Calculated properties

MnScO3 (manganese scandium oxide) in Cc; r²SCAN; ρ 4.52 g/cm³; energy above the convex hull of competing phases 76 meV/atom; cohesive energy of the solid 6.07 eV atom⁻¹ [observed: MnScO3 (P63cm): density 4350 kg/m³]
Mn3GeP4 in Cm; r²SCAN; ρ 3.70 g/cm³; energy above the convex hull of competing phases 212 meV/atom; cohesive energy of the solid 3.62 eV atom⁻¹; density of states at the Fermi level 0.26 per eV per atom
YAl4N5 (yttrium aluminum nitride) in Pmn2_1; r²SCAN; ρ 3.93 g/cm³; energy above the convex hull of competing phases 49 meV/atom; cohesive energy of the solid 5.89 eV atom⁻¹
Mn2HfSe4 (manganese hafnium selenide) in C2/c; r²SCAN+rVV10; ρ 6.45 g/cm³; energy above the convex hull of competing phases 65 meV/atom; cohesive energy of the solid 4.62 eV atom⁻¹
CsFeO2 (cesium iron oxide) in P4_2/ncm; r²SCAN+U; ρ 4.57 g/cm³; energy above the convex hull of competing phases 98 meV/atom
K10MgSc8GeS20 in P2/m; r²SCANh; ρ 2.71 g/cm³; energy above the convex hull of competing phases 55 meV/atom
LaYC2 (lanthanum yttrium carbide) in Pmn2_1; r²SCAN; ρ 4.98 g/cm³; energy above the convex hull of competing phases 55 meV/atom; cohesive energy of the solid 6.15 eV atom⁻¹; density of states at the Fermi level 0.63 per eV per atom
CuFeNbO6 (copper iron niobium oxide) in P222; r²SCAN+U; ρ 5.17 g/cm³; energy above the convex hull of competing phases 161 meV/atom
SrVO3 in P63/mmc; r²SCAN; ρ 5.28 g/cm³; energy above the convex hull of competing phases 20 meV/atom; cohesive energy of the solid 6.02 eV atom⁻¹; density of states at the Fermi level 0.15 per eV per atom
Au6AlSi in Pmn21; r²SCAN; ρ 14.53 g/cm³; energy above the convex hull of competing phases 47 meV/atom; cohesive energy of the solid 3.69 eV atom⁻¹; density of states at the Fermi level 0.30 per eV per atom
intermetallic MnAl2Sn in Pmmn; r²SCAN; ρ 5.46 g/cm³; energy above the convex hull of competing phases 67 meV/atom; cohesive energy of the solid 3.55 eV atom⁻¹; density of states at the Fermi level 0.33 per eV per atom
CaFe8As24 (calcium iron arsenide) in Pm-3; r²SCAN; ρ 6.60 g/cm³; energy above the convex hull of competing phases 19 meV/atom; cohesive energy of the solid 3.45 eV atom⁻¹; density of states at the Fermi level 0.35 per eV per atom
intermetallic FePd3Ga4 in R3; r²SCAN; ρ 9.38 g/cm³; energy above the convex hull of competing phases 71 meV/atom; cohesive energy of the solid 3.99 eV atom⁻¹; density of states at the Fermi level 0.39 per eV per atom
CaY5Ni2N6 (calcium yttrium nickel nitride) in P4mm; PBEsol; ρ 5.75 g/cm³; energy above the convex hull of competing phases 59 meV/atom; density of states at the Fermi level 0.42 per eV per atom
Zn36O35 (zinc oxide) in P3m1, ISPIN = 1; r²SCAN; ρ 5.76 g/cm³; cohesive energy of the solid 3.75 eV atom⁻¹
Ca8CoBi3N3 (calcium cobalt bismuth nitride) in P4/mmm; r²SCAN+rVV10; ρ 5.26 g/cm³; energy above the convex hull of competing phases 31 meV/atom; cohesive energy of the solid 4.07 eV atom⁻¹; density of states at the Fermi level 0.09 per eV per atom
GeWO5 in P4/n; r²SCAN+rVV10; ρ 6.71 g/cm³; energy above the convex hull of competing phases 55 meV/atom; cohesive energy of the solid 5.91 eV atom⁻¹
Ba3MgO4 (barium magnesium oxide) in P4/nmm; r²SCAN; ρ 5.70 g/cm³; energy above the convex hull of competing phases 18 meV/atom; cohesive energy of the solid 5.19 eV atom⁻¹
Ti2Ni3As4 (titanium nickel arsenide) in P-6m2; r²SCAN+rVV10; ρ 7.06 g/cm³; energy above the convex hull of competing phases 104 meV/atom; cohesive energy of the solid 4.67 eV atom⁻¹; density of states at the Fermi level 0.56 per eV per atom
CoNiB (cobalt nickel boride) in Ima2; r²SCAN; ρ 8.29 g/cm³; energy above the convex hull of competing phases 47 meV/atom; cohesive energy of the solid 5.38 eV atom⁻¹; density of states at the Fermi level 0.51 per eV per atom
MgSbTe3 in P-3m1, no spin; r²SCAN+rVV10; ρ 5.62 g/cm³; cohesive energy of the solid 2.86 eV atom⁻¹
Sr2Mo2O5 (strontium molybdenum oxide) in I4/mmm; r²SCAN; ρ 6.03 g/cm³; energy above the convex hull of competing phases 65 meV/atom; cohesive energy of the solid 5.70 eV atom⁻¹; density of states at the Fermi level 0.23 per eV per atom
Mo4Sb2Te11 in R3; optB86b-vdW; ρ 6.62 g/cm³; energy above the convex hull of competing phases 72 meV/atom
Nb2SeS2 in P21/m; optB88-vdW; ρ 5.67 g/cm³; density of states at the Fermi level 0.52 per eV per atom